Computed values

compound; space group; case; lab value; functional; remark; result
ordered Hf0.5Ti0.5Si2; F222, orthorhombic; +1.2% (001) biaxial strain; -; r2SCAN; doubtful; energy relative to the unstrained cell 4.096 meV/atom
Zr2C; P-3m1, trigonal; -; -; r2SCAN; -; volume 17 Å³ per atom
CsAlS2; C2/c; -2.25% uniaxial strain along [010], other dimensions held; -; HLE17; -; mean electron mass 0.40 electron masses
KSbF6; R-3, rhombohedral; -; -; r2SCAN; -; mean electron mass 0.85 electron masses
CdAl4Sb4Te; R3m, rhombohedral; -; -; r2SCAN; -; calculated band gap 1.5 eV
4H-Ge; -; -; Ge (Fd-3m): refractive index 3.99 (298 K); r2SCAN; -; "onset of strong absorption (10 per μm) 1.808 eV; reflectance at 589 nm 45.94 %; refractive index at 589 nm 4.926; extinction coefficient at 589 nm 1.153; refractive index at 193 nm 1.029; extinction coefficient at 193 nm 2.740"
CuGa4AlTe8; P-42m, tetragonal; -; -; WC; -; calculated band gap 0.3 eV
CoNi4Ag3; Cmmm, orthorhombic; -; -; PET-OMat-S (machine-learned potential); -; volume 13 Å³ per atom